{"compound": "HfTi2NbSi4", "space_group": "Pmmm", "system": "+1.2% biaxial strain in the (001) plane", "method": "DFT (r2SCAN)", "calculated bandgap energy [eV]": 0.00}
{"compound": "HgMgSeTe", "space_group": "P4/mmm", "method": "PET-OMat-S (machine-learned potential)", "volume per atom [Å^3/atom]": 25.7}
{"compound": "Mo4SSeTe6", "system": "nanosheet", "method": "HSE03", "remark": "doubtful: this k-mesh is coarse for a metal", "electron work function [eV]": 4.92}
{"compound": "Al7P3As2Sb2", "space_group": "R3m", "system": "-4.5% biaxial strain in the (0001) plane, other dimensions held", "method": "DFT (r2SCAN)", "E_strained − E_unstrained [meV atom⁻¹]": 59.43, "⟨σ∥⟩ (tension positive) [GPa]": -9.854}
{"compound": "BiCuCl4", "space_group": "No. 12", "method": "optB88-vdW", "remark": "doubtful: it includes the strain energy of another functional's geometry", "E_form [eV per atom]": -0.91}
{"compound": "SnGe4Pb", "space_group": "No. 156", "method": "DFT (PBE)", "min. optical phonon freq. at Γ (imag. as negative) [1/cm]": 37.10}
{"compound": "Ti2LaNaO6", "space_group": "No. 38", "method": "DFT (PBE)", "remark": "doubtful", "directionally averaged hole effective mass (harmonic mean) [m_0]": 1.345}
{"compound": "AlGa3N4", "space_group": "No. 8", "system": "ε_biax = -3% in the (010) plane", "method": "SevenNet-l3i5 (machine-learned potential)", "volume per atom [Å^3/atom]": 11.0}
{"compound": "AlBAsSb", "space_group": "No. 160", "method": "DFT (LDA)", "density of states within about 0.2 eV of the Fermi energy [states/eV per atom]": 0.342, "average Fermi velocity [10⁵ m/s]": 9.001}
{"compound": "FeSr2H6", "space_group": "No. 225", "method": "MACE-MPA-0 (machine-learned potential)", "min. optical phonon freq. at Γ (imag. as negative) [1/cm]": 136.5}
{"compound": "FePTe3", "system": "nanosheet, +2% in-plane uniaxial strain perpendicular to the shortest lattice vector", "method": "DFT (LDA)", "CBM depth below vacuum [eV]": 4.91}
{"compound": "NbAlPb2O6", "space_group": "No. 123", "system": "(100) biaxial strain, ε∥ = +2%, ε⊥ = 0", "method": "DFT (PBE)", "avg. NN distance rNN [Å]": 2.133, "shortest Nb nearest-neighbour distance [Å]": 1.992, "maximum distance from Nb to its first-shell neighbors [Å]": 2.032}